Simulation summary

Crystal  Space group  Case  Functional  Calculated min. direct gap [eV]
orthorhombic Zn₄CdMgSe₂Te₄  C222, no. 21  +1.2% [100]/[010] shear strain  mBJ  2.277